First-principles data

compound, case, method, remark, reaction energy per molecule relative to the uncoated surface and gas-phase molecules (negative = favorable) [eV], Φ_bare [eV]
clean Cu(111), "ordered monolayer of the carboxylic acid C13H10O2 (R-COOH → RCOO* + ½ H2, R = biphenyl-4-yl), surface density 3.64 molecules per nm², 1 in each cell", BEEF-vdW on rev-vdW-DF2 geometries, not checked against measurements, -0.84, 4.99